Computed values

1. diamond-cubic Ge (Fd-3m), Al_Ge-N_Ge, at the measured lattice, charge -1, spin 1/2, about Cs symmetry, nucleus: Ge with 4 Ge at 2.45 Å, 6.2 Å from the atom with the most spin, mean of 2 alike: PBEsol on HSE06 geometries (remark: this charge is never the stable one; the isotropic part lacks core polarization) isotropic component of the germanium-73 hyperfine tensor -10.4 MHz, ⁷³Ge axial hyperfine parameter b (defined by A∥ = a + 2b) -0.89 MHz